| Formula | Space group | Case | Functional | Remark | Net p spin on the atom (in its PAW sphere) [electrons] |
|---|---|---|---|---|---|
| HZO | Pc, no. 7 | C_O-V_O pair, polar orthorhombic phase, Hf and Zr in alternate (001) planes, charge +1, spin 1/2, on the O site with 2 Hf and 2 Zr at a mean 2.19 Å and the O site with 2 Hf and 2 Zr at a mean 2.19 Å, about C1 symmetry, nucleus: O with 2 Hf at 2.03 to 2.21 Å and 1 Zr at 2.11 Å, 2.53 Å from the atom with the most spin | HSE06 | this charge is never the stable one | 0.058 |
| β-Si3N4 | P63/m | vacancy of N next to a vacancy of Si, charge +1, spin 1, on the N site with 3 Si at a mean 1.73 Å, about C1 symmetry, nucleus: N with 2 Si at 1.71 to 1.72 Å, 3.02 Å from the atom with the most spin | HSE06 | - | 0.508 |
| wurtzite gallium(III) nitride | - | B_Ga-V_Ga pair, charge -1, spin 1, about C1 symmetry, nucleus: N with 3 Ga at 1.92 to 1.93 Å, 3.63 Å from the atom with the most spin | HSE06 | - | 0.537 |
| wurtzite aluminum nitride | - | P_Al defect, charge -3, spin 1/2, about C1 symmetry, nucleus: N with 3 Al at 1.79 to 1.80 Å, 2.65 Å from the atom with the most spin | HSE06 | this charge is never the stable one | 0.091 |